We ran the study of adsorption in BEEF-vdW (on RPBE's structures) on the (100) surface of LaPtGeSi2 (Imm2) and found that its spread of the adsorption energy of H over BEEF-vdW's ensemble is 0.09 eV, its spread of the adsorption energy of CH3 over BEEF-vdW's ensemble is 0.30 eV and its spread of the adsorption energy of H less that of CH3 over BEEF-vdW's ensemble is 0.28 eV.